r2SCAN gives La<sub>2</sub>RuP (Amm2) an average interband contribution to Im(ε) in the 800–2500 nm range of 34.
r2SCAN gives Zr<sub>4</sub>Ru<sub>3</sub>Cu (Pmmm) a V<sub>zz</sub>(Cu) of -0.88 ×10²¹ V/m², a quadrupole asymmetry parameter for copper of 0.09, a Cu quadrupolar coupling magnitude of 4.69 MHz and a highest ν<sub>NQR</sub>(Cu) of 2.35 MHz.
r2SCAN predicts that Cr<sub>3</sub>FeAs<sub>4</sub> (P2/m) has a V<sub>zz</sub>(Fe) of -12.3 ×10²¹ V/m² and a quadrupole asymmetry parameter for iron of 0.46.
r²SCAN+rVV10 predicts that Y<sub>6</sub>RhTe<sub>5</sub> (C2/m) has an yttrium 4d occupation number per atom of 2.1, a mean energy of the filled yttrium 4d states measured from the Fermi level of -2.79 eV, a rhodium 4d occupation number per atom of 8.2, a mean energy of the filled rhodium 4d states measured from the Fermi level of -2.80 eV, a tellurium 5s occupation number per atom of 1.7 and a mean energy of the filled tellurium 5s states measured from the Fermi level of -12.35 eV.
r2SCAN gives Y<sub>3</sub>Pt<sub>2</sub>Ga<sub>9</sub> (Immm) an yttrium 4d occupation number per atom of 2.1, a mean energy of the filled yttrium 4d states measured from the Fermi level of -2.62 eV, a platinum 5d occupation number per atom of 8.9, a mean energy of the filled platinum 5d states measured from the Fermi level of -3.93 eV, a gallium 4s occupation number per atom of 1.0 and a mean energy of the filled gallium 4s states measured from the Fermi level of -7.07 eV.
r2SCAN predicts that La<sub>5</sub>NS<sub>4</sub> (R-3m) has a mean La Bader volume of 22.2 Å³, a mean N Bader volume of 18.6 Å³ and a mean S Bader volume of 27.6 Å³.
r2SCAN predicts that LaRu<sub>2</sub>GeC (Cmcm) has an E<sub>form</sub> of -0.52 eV atom⁻¹.
r²SCAN+rVV10 gives Cs<sub>2</sub>BaCl<sub>4</sub> (Pbam) a Ba quadrupolar coupling magnitude of 49.4 MHz and a highest ν<sub>NQR</sub>(Ba) of 24.9 MHz.
r2SCAN gives CrWN<sub>2</sub> (Amm2) a logarithmic volume derivative of the magnetic moment of 0.57 and a bulk modulus B of 269 GPa.
r²SCAN+U gives Ca3ZnMnO6 (R-3c) a volume per atom of 11.6 Å3/atom.
r2SCAN predicts that Ti4PtC2 (Cmcm) has an average interband contribution to Im(ε) in the 800–2500 nm range of 38.
r²SCAN shifted to the HSE06 gap predicts that AgMg(CO<sub>3</sub>)<sub>2</sub> (P-1) has a long-wavelength refractive index of 1.99, an ion-clamped dielectric constant of 3.96, a n(589 nm) of 2.44, a zero-frequency electronic birefringence Δn(0) of 0.583, an optical anisotropy Δn (589 nm) of 1.140 and an optical absorption edge at 1 μm⁻¹ (direct transitions only) of 2.11 eV.
r2SCAN predicts that AcIrAsO (P4/nmm) has a reflectivity for light of wavelength 450 nm of 32 %, a reflectivity for light of wavelength 550 nm of 35 %, a reflectivity for light of wavelength 633 nm of 28 % and a reflectivity for light of wavelength 650 nm of 27 %.
r2SCAN predicts that La<sub>6</sub>CoGa<sub>3</sub> (P2<sub>1</sub>/c) has a La-5d N(E<sub>F</sub>) per eV per La atom of 0.88, a La-4f N(E<sub>F</sub>) per eV per La atom of 0.14, a Co-3d N(E<sub>F</sub>) per eV per Co atom of 0.61, a Ga-4s N(E<sub>F</sub>) per eV per Ga atom of 0.024 and a Ga-4p N(E<sub>F</sub>) per eV per Ga atom of 0.77.
r2SCAN predicts that Sr<sub>2</sub>Pd<sub>6</sub>P<sub>3</sub> (P-62m) has an absorption cross section per unit volume of a small sphere in water from 400 to 700 nm of 17 μm²/μm³ and an absorption cross section per unit volume of a small sphere in water from 700 to 1350 nm of 5.5 μm²/μm³.
r²SCAN shifted to the HSE06 gap gives LiBiO<sub>3</sub> (Pccn) a long-wavelength refractive index of 2.26, an ion-clamped dielectric constant of 5.13, a n(589 nm) of 2.50, a zero-frequency electronic birefringence Δn(0) of 0.087, an optical anisotropy Δn (589 nm) of 0.088 and an optical absorption edge at 1 μm⁻¹ (direct transitions only) of 1.96 eV.
r²SCAN+rVV10 predicts that Y<sub>3</sub>Se<sub>4</sub> (C2/m) has a bulk elastic modulus of 52 GPa.
r²SCAN+rVV10 shifted to the HSE06 gap gives monoclinic K2PbNpSe4 (P2/m, No. 10) a long-wavelength refractive index of 2.51, an ion-clamped dielectric constant of 6.28, a n(589 nm) of 2.76, a zero-frequency electronic birefringence Δn(0) of 0.311, an optical anisotropy Δn (589 nm) of 0.530 and an optical absorption edge at 1 μm⁻¹ (direct transitions only) of 1.63 eV.
r2SCAN predicts that BaCa<sub>2</sub>Ge<sub>2</sub> (P2<sub>1</sub>/m) has a (ρλ)_max (worst transport axis) of 430 ×10⁻¹⁶ Ω m².
r2SCAN predicts that CaMgIn<sub>6</sub> (P-6m2) has a V<sub>zz</sub>(Ca) of 1.22 ×10²¹ V/m², a quadrupole asymmetry parameter for calcium of 0.00, a Ca quadrupolar coupling magnitude of 1.20 MHz, a highest ν<sub>NQR</sub>(Ca) of 0.257 MHz, a V<sub>zz</sub>(Mg) of 0.10 ×10²¹ V/m² and a quadrupole asymmetry parameter for magnesium of 0.00.
r2SCAN gives Ba<sub>7</sub>PdAu<sub>4</sub> (Cm) (remark: metallic, and in good metals electrons carry most of the heat) a B/G ratio of 2.39, a longitudinal speed of sound of 2.37 km s⁻¹, a shear sound velocity of 1.23 km s⁻¹, an average sound speed v<sub>avg</sub> of 1.38 km s⁻¹, a Debye temperature θ<sub>D</sub> of 120 K and a minimal lattice thermal conductivity (k<sub>min</sub>) of 0.23 W m⁻¹ K⁻¹.
r²SCAN+rVV10 predicts that Ag2PbNpCl8 (P-1) has an effective density of states in the valence band at 300 K of 4.7e+19 cm^-3, a splitting between the top valence band and the next same-spin band of 0.24 eV and an absolute energy difference between the majority- and minority-spin VBMs of 0.15 eV.
r2SCAN predicts that BaCu<sub>2</sub>V<sub>2</sub>O<sub>8</sub> (P-1) has a d<sub>NN</sub>(V–O) of 1.66 Å, a d<sub>NN</sub>(Cu–O) of 1.92 Å and a d<sub>NN</sub>(Ba–O) of 2.79 Å.
r2SCAN predicts that Ba<sub>3</sub>Hg<sub>10</sub>In (Immm) has a bulk elastic modulus of 36 GPa.